Computed values

compound; case; functional; remark; energy as a hydroxyl beside two trapped electrons less that as a hydride (charge -1) [eV]
interstitial H in amorphous In-Zn oxide (In:Zn = 1:1); mean over sites; HSE06 (relaxed in HSE06); "a learned potential made the glass; not checked against measurements; some of its traps are shallow in r2SCAN, and may ionise in a larger cell"; -0.49
H_i in a-In-Ga-Zn-O (In:Ga:Zn = 2:2:1); mean over sites; DD-PBE0; "a learned potential made the glass; not checked against measurements; some of its traps are shallow in r2SCAN, and may ionise in a larger cell"; -0.53
H_i in a-In-Ga-Zn-O (In:Ga:Zn = 1:1:4); mean over sites; HSE06 (relaxed in HSE06); "a learned potential made the glass; not checked against measurements; some of its traps are shallow in r2SCAN, and may ionise in a larger cell"; -0.46
hydrogen interstitial defect in a-In-Zn-O, In/Zn = 1/5; mean over sites; r2SCAN; "a learned potential made the glass; not checked against measurements; some of its traps are shallow in r2SCAN, and may ionise in a larger cell"; -0.16
hydrogen interstitial defect in a-In-Zn-O, In/Zn = 1/2; mean over sites; r2SCAN; "a learned potential made the glass; not checked against measurements; some of its traps are shallow in r2SCAN, and may ionise in a larger cell"; -0.22
H_i in a-In-Ga-Zn-O (In:Ga:Zn = 1:3:6); mean over sites; HSE06 (relaxed in HSE06); "a learned potential made the glass; not checked against measurements; some of its traps are shallow in r2SCAN, and may ionise in a larger cell"; -0.29
hydrogen interstitial defect in a-Ga-Zn-O, Ga/Zn = 1/2; mean over sites; HSE06 (relaxed in HSE06); "a learned potential made the glass; not checked against measurements; some of its traps are shallow in r2SCAN, and may ionise in a larger cell"; -0.11
hydrogen interstitial defect in a-Ga-Zn-O, Ga/Zn = 5/1; mean over sites; HISS; "a learned potential made the glass; not checked against measurements; some of its traps are shallow in r2SCAN, and may ionise in a larger cell"; 0.01
H_i in a-In-Ga-Zn-O (In:Ga:Zn = 1:3:2); mean over sites; DD-PBE0; "a learned potential made the glass; not checked against measurements; some of its traps are shallow in r2SCAN, and may ionise in a larger cell"; -0.33
H_i in a-In-Ga-Zn-O (In:Ga:Zn = 3:2:1); mean over sites; r2SCAN; "a learned potential made the glass; not checked against measurements; some of its traps are shallow in r2SCAN, and may ionise in a larger cell"; -0.41
H_i in a-In-Ga-Zn-O (In:Ga:Zn = 2:1:3); mean over sites; r2SCAN; "a learned potential made the glass; not checked against measurements; some of its traps are shallow in r2SCAN, and may ionise in a larger cell"; -0.43
H_i in a-In-Ga-Zn-O (In:Ga:Zn = 5:1:6); mean over sites; HISS; "a learned potential made the glass; not checked against measurements; some of its traps are shallow in r2SCAN, and may ionise in a larger cell"; -0.35